1. PNO2F6 in C2/m, at 2 GPa: HSE06+D3 lowest ω_opt(Γ) (< 0 if imaginary) 52.46 cm^-1
2. Ca3GeO in Imma, +0.75% biaxial strain in the (001) plane: MACE-MPA-0+D3(BJ) (machine-learned potential) E_strain 0.995 meV atom⁻¹, average of the two in-plane principal stresses (tension taken as positive) 0.997 GPa